r2SCAN+rVV10 predicts that Ge$_{22}$Te$_{64}$Se$_{14}$ glass (remark: a learned potential made the glass) has a density (d) of 5.228 g/cm³, a Young modulus of 18.3 GPa, a mean coordination of 2.55, an average distance between bonded atoms of 2.646 angstrom and a ΔE_f of 0.0252 eV/atom.
r²SCAN gives glassy Ti₀.₆₉Hf₀.₂₃Ta₀.₀₈O₂.₀₄ (remark: a learned potential made the glass) a low-frequency dielectric constant of 25.0.
r2SCAN with HSE06's shift predicts that glassy Sn₀.₅₃Zn₀.₂₃In₀.₁₈Ga₀.₀₆O₁.₆₅ (remark: a learned potential made the glass) has a n(633 nm) of 2.085.
r2SCAN with HSE06's shift gives glassy La₀.₅₃Te₀.₄₇O₁.₇₃ (remark: a learned potential made the glass) a computed optical band gap (Tauc) of 3.82 eV and a n(633 nm) of 2.046.
r2SCAN+rVV10 gives glassy Si₀.₆₇B₀.₂₈P₀.₀₅O₁.₈₉ (remark: a learned potential made the glass) a density (d) of 2.139 g/cm³, a Young modulus of 48.3 GPa, a mean coordination of the cations of 3.74, an average distance between bonded atoms of 1.558 angstrom and a ΔE_f of -2.81 eV/atom.
r²SCAN gives glassy silicon calcium boron oxynitride (Si₀.₈₂Ca₀.₁₃B₀.₀₅O₀.₆₃₄N₀.₈₀₇) (remark: a learned potential made the glass) a low-frequency dielectric constant of 7.87.
r²SCAN gives glassy Si₀.₇₂Al₀.₂₈O₁.₈₆ (remark: a learned potential made the glass) a low-frequency dielectric constant of 4.58.
r²SCAN predicts that amorphous Si50B34Ba16 oxide (remark: a learned potential made the glass) has a low-frequency dielectric constant of 5.68.
r²SCAN gives glassy indium zinc gallium oxide (Zn/(In+Zn+Ga) = 0.33, Ga/(In+Zn+Ga) = 0.32) (remark: a learned potential made the glass) a low-frequency dielectric constant of 13.5.
r2SCAN with HSE06's shift predicts that glassy zirconium magnesium lanthanum oxynitride (Zr₀.₅₇Mg₀.₂₉La₀.₁₄O₀.₆₅₆N₀.₆₅₆) (remark: a learned potential made the glass) has a computed optical band gap (Tauc) of 3.05 eV and a n(633 nm) of 2.432.
r²SCAN predicts that amorphous Hf63Ba37 oxide (remark: a learned potential made the glass) has a low-frequency dielectric constant of 16.5.
r²SCAN predicts that glassy Al₀.₃₆Hf₀.₃₄Zr₀.₃O₁.₈₂ (remark: a learned potential made the glass) has a low-frequency dielectric constant of 17.1.